Calculated properties

Sn2S3Te (Ima2), neutral S interstitial, 24-atom cell; LAK; calculated width of the largest electronic gap close to EF: 0.567 eV; calculated highest occupied to lowest unoccupied eigenvalue gap: 0.567 eV